At the hybrid DFT (HSE06) level, a magnesium–vacancy defect pair (Mg(Al)–Va(O)) in alpha-Al2O3 (net spin 0 μB at charge +1 and 1 μB at charge 0) (remark: from an extrapolated curve; such barriers missed their lab check, and real ones can be far lower) shows a classical electron capture barrier at charge +1 from the configuration coordinate diagram of 1.23 eV.
According to DFT-PBEsol, the band of the bend of CH bonded to two C and two Mo (mixed with the bend of CH bonded to two C and Mo; C-C stretch of CH bonded to two C and Mo; the 4th highest in wavenumber of 7 such; 2 modes per cell) at the reacting site before the step C5H5* → C5H4* + H* (earlier: Cp is adsorbed alone) on bare Mo(110) (1.1 nm² cell) (remark: such values missed their lab check in r2SCAN+rVV10) has an intensity-weighted average harmonic wavenumber of 1002 cm^-1.
According to LAK with a full core hole on r2SCAN geometries, an O atom (neighbours Ga at 1.90 Å (which has 4 O), In at 2.15 Å (5 O), In at 2.32 Å (6 O), In at 2.32 Å (6 O); 2.04 Å from the defect) at an O vacancy (charge +2; the missing O was bonded to 2 In and 1 Ga; nearest metals Ga at 1.8 Å, In at 2.0 Å, In at 2.5 Å, In at 3.4 Å and Zn at 3.5 Å) in amorphous In-Ga-Zn oxide (In:Ga:Zn = 3:1:1) (1 eV broadening, energy scale calibrated to ZnO's measured peak) (remark: not checked against measurements; a learned potential made the glass; includes a lasting rearrangement of the glass) has an O K-edge XAS peak cross-section (1st of 3 peaks) of 1.27 Mb, an O K-edge absorption cross section at the 2nd of 3 peaks of 0.73 Mb and a peak absorption cross section σ_peak at the oxygen K edge (3rd peak out of 3) of 0.35 Mb.
According to B2GP-PLYP-D3(BJ)//ωB97X-D3(BJ), the gas-phase dissociative ionization e⁻ + NbCl5(NMe3) → NbCl5 + NMe3⁺ + 2 e⁻ (remark: not checked against measurements) has a thermochemical onset at 0 K of 8.77 eV.
At the rev-vdW-DF2 level, the band of the bend of OH bonded to Si (one mode per cell) at the reacting site after the step O-SiMe3* + GaMe3 → O-GaMe2* + SiMe4 (earlier: SiMe3(NMe2) binds at O-H and loses NMe2 as HNMe2) on α-cristobalite SiO2(101) surface with 4.9 single silanol groups per nm² (1.6 nm² cell) (remark: not checked against measurements; the product may have lower forms) shows an out-of-plane IR intensity per cell of 38 km/mol.
At the HISS level, interstitial H near the interface of HfO2 on In-terminated InAs(001) (0.8 Å into the amorphous HfO2 from interface 1, the upper cation-terminated (001) face of InAs against HfO2, bonded to 1 O at charge +1, bonded to 1 Hf + 1 In at charge -1) (remark: one site in one model; one charge is only metastable; the same calculation in HSE06 missed its lab check) shows a trap energy ET − EV for the +1/-1 transition, with respect to the InAs valence band of 1.46 eV.
According to HISS, substitutional nitrogen on the oxygen site in HfSiO4 in #141 (net spin 1 μB at charge +2 and 0 μB at charge +1, in a metastable form at charge +1) (remark: one charge is never the lowest (negative U); the same atoms are lower as another defect; such values missed their lab check) has a luminescence band width at 0 K for capture of an electron by the defect with charge +2 of 0.65 eV.
At the RPBE level, Ta substituting for Ru at the coincidence interface of RuAl(110) with O-terminated α-quartz SiO2(0001) (one solute atom per 1.26 nm², matched at 10:6 surface cells, rotated by 0°, SiO2 strained by 1.1% and -1%) (remark: not checked against measurements; an idealized interface, with no sites tried inside the SiO2; the partner has distorted; the host has moments that may be an artifact; the interface was relaxed in a higher electronic state) shows an energy of the solute at its most stable segregation site minus that on a substitutional site in bulk RuAl of -2.29 eV.
According to r2SCAN-D4//ωB97X-D3(BJ), the product complex of the gas-phase protolysis TiHBr3 + H2 → TiH2Br2 + HBr (singlet) (remark: not checked against measurements) has a relative enthalpy ΔH at 298 K (isolated reactants taken as zero) of 181.3 kJ/mol.
According to r2SCAN molecular dynamics, the recoil ejection of HfBr from the surface of hydroxylated monoclinic HfO2(001), with 7.6 bridging OH per nm², then modified (OH replaced by Br: 0.9 per nm²) (kick along the outward normal to the group HfBr as a whole, which has 6 Hf-O bonds to the surface and whose Hf lies 2.44 Å below the highest atom, 1.06 nm² cell at 0 K, one trajectory after a recoil of 17.0 eV, the departing fragment being the kicked atoms with any ligands that hung on them, less any that have broken away) (remark: may be off, as the trajectory didn't conserve energy well) has a fragment rise at 14.8 fs of 0.52 Å, a fragment rise at 31.3 fs of 1.04 Å, a fragment rise at 47.8 fs of 1.53 Å, a fragment rise at 65.8 fs of 2.00 Å, a fragment rise at 88.3 fs of 2.52 Å and a fragment rise at 115.3 fs of 3.01 Å.
At the ωB97M-V/SMD//B3LYP-D4 level, the first transition state for cleavage of the Hf–O bond in the HfO2 cluster model Hf(OH)3-OHf(OH)3 by HF2⁻ in aqueous solution (6 further explicit waters, etchant at 1 mol/L, a path on which the metal first binds the new group; at this point: Hf-F forms) shows a bond order (Wiberg) of the Hf–O linkage to the departing fragment of 0.50, a charge of the central Hf in Knizia's intrinsic atomic orbital scheme of 1.73 e, an IAO partial charge of the leaving oxygen atom of -0.81 e and a Hf-F Wiberg bond order (forming bond) of 0.11.
At the hybrid DFT (HSE06) level, Li on Ga's site next to S on O's site in β-Ga2O3 in C2/m (charge +1, spin 1/2, on the Ga site with 4 O at a mean 1.84 Å and the O site with 3 Ga at a mean 1.91 Å, about C1 symmetry, nucleus: Ga with 4 O at 1.81 to 1.94 Å, 2.94 Å from the atom with the most spin) (remark: this charge is never the stable one; the isotropic part lacks core polarization) shows a smallest-magnitude principal value of the ⁶⁹Ga hyperfine tensor of 16.3 MHz, a middle principal value of A(⁶⁹Ga) by magnitude of 16.6 MHz and a ⁶⁹Ga principal hyperfine coupling constant (largest in magnitude) of 25.1 MHz.
At the LAK on r2SCAN geometries level, an O atom (neighbours Ga at 1.84 Å (which has 4 O), Zn at 1.94 Å (4 O), Zn at 1.98 Å (3 O), Zn at 2.30 Å (4 O); 2.55 Å from the defect) at interstitial H (charge -1; as H on metal; nearest metals Zn at 1.7 Å, Zn at 1.7 Å, Ga at 2.9 Å, Zn at 3.1 Å and Ga at 3.4 Å) in amorphous In-Ga-Zn-O (In:Ga:Zn = 1:3:6) (remark: such values missed their lab check; a learned potential made the glass; usually not the lowest form at this charge) shows an oxygen-17 quadrupolar coupling C_Q of -3.00 MHz and an asymmetry parameter η of the electric field gradient tensor of 0.84.
According to HSE06 at r2SCAN's lattice, a beryllium–phosphorus defect pair (Be(Ga)–P(N)) in wurtzite GaN (charge +1, C1 symmetry, local vibrational mode: the 2nd highest of 8) has a harm. freq. of 807 cm^-1.
According to DFT (r2SCAN), an aluminum–gallium defect pair (Al(Zr)–Ga(Zr)) in baddeleyite (ZrO2) (in its lowest form at each charge) (remark: not checked against measurements) has a V_rel (q = 0) of -3.7 Å^3, a biaxial strain coefficient of the formation energy, (001) plane, tensile strain positive, charge state q = 0 of 237 meV/% and a strain derivative of the defect formation energy under uniaxial tension along [100], charge state 0 of 60 meV/%.
According to r2SCAN ΔSCF on r2SCAN+rVV10 geometries, a Cl atom (bonded to Al of the surface) of reacted Si2Cl6 (split into Cl4Si2 (on Al and N) and 2 × Cl (on Al)) on bare, unpassivated (10-10) AlN (coverage 1.08 per nm²) (remark: not checked against measurements; other products may be lower) has an EB(Cl 2p3/2) − EB(Cl 2p3/2, Cl bonded to Si in Si2Cl6 gas) of -3.60 eV, a Cl 2p3/2 CLS in the initial-state approximation, relative to Cl bonded to Si in isolated Si2Cl6 molecules of -2.45 eV and a final-state relaxation contribution to the Cl 2p3/2 chemical shift from chlorine bonded to silicon in the free Si2Cl6 molecule of -1.15 eV.